rigid-ion Morse (force field) run on SnZrTiSiO8 [P-1] (remark: doubtful: the cell and its end members may not have kept one structure) finished: energy of mixing from TiSn2SiO8 and TiZr2SiO8 in the C2/m structure = -0.178 meV/atom